Calculated properties

## Ga6PAs5 in P3m1
HSE06 results
calculated band gap: 1.58 eV

## O4 Ti1 W1 in Imm2, +3.6% equibiaxial strain in (001), other strain components zero
r2SCAN+D3(BJ)-ATM results
density of states within about 0.2 eV of the Fermi level: 0.349 states/eV per atom